First-principles data

Within r2SCAN+SOC, Pd2 Ta1 Zn1(110) (P4/mmm) (8.0 Å film) is found to have a density of states within about 0.2 eV of the Fermi level of 0.627 states/eV per atom.